{"compound": "MoSi2", "space_group": "I4/mmm", "method": "RPBE on rescaled r²SCAN geometries", "remark": "not checked against measurements", "bulk ballistic conductance per area at 300 K (along [1-10]) [×10¹⁵ S/m²]": 0.116}